DFT results

When the reaction O-H* + SiH4 → O-SiH3* + H2 (first ligand exchange) on amorphous SiO$_{2}$ with an areal OH density of 4.1 groups/nm² (cell cross-section 1.45 nm² parallel to the surface) is calculated with transition-state theory on ωB97M-V//r2SCAN+rVV10 (remark: r2SCAN+rVV10 missed its lab check on barriers; one patch of a glass that a learned potential made), the base-10 logarithm of the per-site rate (s⁻¹, per free site) of barrier crossing from the gas at 1 Torr and 100 °C is -16.3, the base-10 logarithm of the per-site rate (s⁻¹, per free site) of barrier crossing from the gas at 1 Torr and 200 °C is -12.4, the base-10 logarithm of the per-site rate (s⁻¹, per free site) of barrier crossing from the gas at 1 Torr and 300 °C is -9.9, the base-10 logarithm of the per-site rate (s⁻¹, per free site) of barrier crossing from the gas at 1 Torr and 400 °C is -8.1, the log10(k/s⁻¹) from the adsorbed state at 100 °C is -11.4 and the log10(k/s⁻¹) from the adsorbed state at 200 °C is -6.7.
We ran transition-state theory on ωB97M-V//r2SCAN+rVV10 on the reaction Ge2H6(g) + H* → GeH3* + GeH4(g) (exchange with a surface group; the two bonds swap partners) at a surface Si atom on H-terminated Si(001)-(2×1) under −3.0% biaxial strain (cell cross-section 2.22 nm² parallel to the surface) (remark: not checked against measurements; a lower path may exist) and found that its base-10 logarithm of the per-site rate (s⁻¹, per free site) of barrier crossing from the gas at 1 Torr and 400 °C is -17.9, its base-10 logarithm of the per-site rate (s⁻¹, per free site) of barrier crossing from the gas at 1 Torr and 600 °C is -13.1, its base-10 logarithm of the per-site rate (s⁻¹, per free site) of barrier crossing from the gas at 1 Torr and 800 °C is -10.0, its base-10 logarithm of the per-site rate (s⁻¹, per free site) of barrier crossing from the gas at 1 Torr and 1000 °C is -7.9, its log10(k/s⁻¹) from the adsorbed state at 400 °C is -9.8 and its log10(k/s⁻¹) from the adsorbed state at 600 °C is -4.4.
When the reaction SiH3CH3(g) → SiH2CH3* + H* (dissociative adsorption) at the two atoms of one dimer (bare Ge and bare Ge) on clean Si$_{0.5}$Ge$_{0.5}$(001)-(2×1) surface, pseudomorphically strained to Si (−2.0% strain) (cell cross-section 2.36 nm² parallel to the surface) is calculated with transition-state theory on RPBE//r2SCAN+rVV10 (remark: r2SCAN+rVV10 missed its lab check on barriers; one random arrangement of the alloy), the base-10 logarithm of the per-site rate (s⁻¹, per free site) of barrier crossing from the gas at 1 Torr and 400 °C is -3.8, the base-10 logarithm of the per-site rate (s⁻¹, per free site) of barrier crossing from the gas at 1 Torr and 600 °C is -2.3, the base-10 logarithm of the per-site rate (s⁻¹, per free site) of barrier crossing from the gas at 1 Torr and 800 °C is -1.3 and the base-10 logarithm of the per-site rate (s⁻¹, per free site) of barrier crossing from the gas at 1 Torr and 1000 °C is -0.6.